formula	space group	case	functional	remark	formation energy at the VBM for charge state +3 [eV]
HfZrO₄	No. 2	substitutional As on the O site, ordered alloy, host site 2i (neighbors: 1 × Hf, 2 × Zr, 1 × O, ⟨d⟩ = 2.20 Å), μi = μi(pure element)	HSE06	not checked against measurements	-0.33